Computed values

| Compound | Space group | Functional | Permittivity at 633 nm (ε1) | Permittivity at 633 nm (ε2) |
|---|---|---|---|---|
| ZnAuCu4 | No. 191 | r2SCAN | -13 | 7.3 |